Simulation summary

AgCuLa2Mg2P4 [#8]; DFT (r2SCAN) (remark: doubtful); mean electron effective mass: 0.52 m_e
ScAu4In [Cmmm]; optB86b-vdW; density of states within about 0.2 eV of the Fermi level: 0.354 states/eV per atom
ZnCu4Sc [#216]; DFT (r2SCAN); density of states within about 0.2 eV of the Fermi level: 0.473 states/eV per atom
CdSr2I6 [#162]; r²SCAN+D3(BJ); lowest optical phonon at the zone centre (negative if imaginary): 15.28 cm⁻¹